{"compound": "Ti3HfC3", "space_group": "Cmcm", "method": "PBEsol", "remark": "without LO-TO splitting", "ω_max(Γ) [cm-1]": 686}